DFT results

When ordered Sn$_{0.25}$Si$_{0.25}$Ge$_{0.5}$ (P3m1) is calculated with r2SCAN meta-GGA (remark: without LO-TO splitting), the highest optical phonon frequency at Γ is 390 cm^-1.